Computed values

According to DFT (PBE), orthorhombic SrLaPt (Cmcm, No. 63) has an atomic volume of 35 Å^3/atom.

According to r2SCAN meta-GGA, rocksalt CrN (Fm-3m, No. 225) has a magnetization M of 0.0 μ_B/atom.